Calculated properties

| Compound | Case | Method | Remark | C_Q(⁶⁷Zn) [MHz] | η (EFG) |
|---|---|---|---|---|---|
| amorphous In-Zn oxide (In:Zn = 1:2) | Zn atom (neighbours O at 1.83, 1.92 and 1.93 Å; nearest metal Zn at 2.78 Å; 2.28 Å from the defect) at an O vacancy (charge +2; the missing O was bonded to 1 In and 3 Zn; nearest metals Zn at 2.3 Å, In at 2.4 Å, Zn at 2.8 Å, Zn at 2.9 Å and Zn at 3.0 Å) | HSE06 on r2SCAN geometries | such values missed their lab check; a learned potential made the glass | 56.1 | 0.46 |